| Formula | Symmetry | Method | Result |
|---|---|---|---|
| F6 Mg1 Ni1 | No. 148 | r²SCAN+U | mean phonon frequency (Mg) 313 cm-1; mean phonon frequency (Ni) 404 cm-1; mean phonon frequency (F) 345 cm-1 |
| Mg1 O4 Ru1 | No. 14 | r²SCAN | mean phonon frequency (Mg) 311 cm-1; mean phonon frequency (Ru) 246 cm-1; mean phonon frequency (O) 445 cm-1 |